Calculated properties

aqueous half-reaction [Ge(OH)3(H2O)2]⁺ + 2 H⁺ + 2 e⁻ ⇌ [Ge(OH)(H2O)2]⁺ + 2 H2O | PBE0-D3(BJ)/SMD//B3LYP-D4 with 12 explicit outer waters (remark: the method's mean absolute error on like measurements is 0.19 V) | standard half-cell reduction potential versus SHE -0.22 V
aqueous half-reaction [MoOF4(OH)]⁻ + H⁺ + e⁻ ⇌ [MoOF4(H2O)]⁻ | PBE0-D3(BJ)/SMD//B3LYP-D4 with no outer waters (remark: the same calculation in ωB97M-V/SMD missed its lab check; the method's mean absolute error on like measurements is 0.38 V) | standard half-cell reduction potential versus SHE 0.80 V